r2SCAN gives MnPd₄Sn [C2/m] a largest spin moment within a sphere of 4.15 μB.